Computed values

According to DFT-HSE06, tetragonal Y3LiCu2 in P4/mmm has an E_form of -0.1 eV atom⁻¹.
At the PET-OMAD-S (machine-learned potential) level, orthorhombic Sc2YN3 in Pmmn shows an E_form of -2.0 eV atom⁻¹.
At the DFT-HSE06 level, trigonal Si2GeSn in P3m1 shows an E_form of 0.1 eV atom⁻¹.
According to PET-OMat-S (machine-learned potential), rhombohedral AgIrS2 in R-3m has an E_form of -0.3 eV atom⁻¹.
At the DFT-PBEsol level, tetragonal CaMgGe in P4/nmm shows an E_form of -0.6 eV atom⁻¹.
According to DFT-PBEsol, orthorhombic La2NiPd3As4 in C222 has an E_form of -0.9 eV atom⁻¹.
At the DFT-HSE06 level, orthorhombic NbPS in Immm shows an E_form of -1.0 eV atom⁻¹.
According to PET-OMat-S+D3(BJ) (machine-learned potential), InGaS2 in C2/c has an E_form of -0.6 eV atom⁻¹.
According to DFT-PBEsol, tetragonal SrHg2Si2 in I4/mmm has an E_form of -0.2 eV atom⁻¹.
At the DFT-r2SCAN level, Rb7LiO4 in P-43m shows an E_form of -1.1 eV atom⁻¹.
According to PET-OMAD-S (machine-learned potential), orthorhombic TiV2Ga3 in Cmmm has an E_form of -0.3 eV atom⁻¹.
At the DFT-r2SCAN level, tetragonal Ta2Ru in I4/mmm shows an E_form of -0.3 eV atom⁻¹.